Calculated properties

hybrid DFT (HSE06) predicts that NiMnFe<sub>2</sub> (space group #225) (lattice fixed to that of Fe<sub>2</sub>MnPt) has a net spin moment of 2.96 μ_B/atom. DFT (r2SCAN) predicts that RuCo2Pt5Ni2 (space group P2/m) has a D(E) averaged from about 0.2 eV below to about 0.2 eV above E<sub>F</sub> of 0.879 states/eV per atom, a DOS spin polarization near E<sub>F</sub> of -42.82 % and a maximum site-projected spin moment of 2.194 μB. hybrid DFT (HSE06) predicts that CdPb<sub>3</sub>Te<sub>4</sub> (space group #166) (+2.4% equibiaxial strain in (0001), other strain components zero) has an effective mass of electrons of 0.15 m0. hybrid DFT (HSE06) gives Al<sub>5</sub>CoRu<sub>5</sub>Nb (space group #119) (P = 6 GPa) a mean atomic volume of 12.9 Å^3/atom. DFT (r2SCAN) gives Na2BrI (space group Imma) a bulk modulus of 19 GPa. r2SCAN+D3(BJ) predicts that C<sub>10</sub>H<sub>6</sub>Cl<sub>2</sub>N<sub>2</sub>O<sub>4</sub> (space group #2) ((001)-plane biaxial strain: -2%) has a maximum first-shell bond length around chlorine of 1.720 Å. DFT (PBEsol) gives MoAg2 (space group Cmcm) an E<sub>form</sub> of 0.55 eV per atom. DFT (PBEsol) predicts that Rh<sub>2</sub>CrSe<sub>4</sub> (space group #12) (parallel (FM) spin order) has a calculated band gap of 0.00 eV.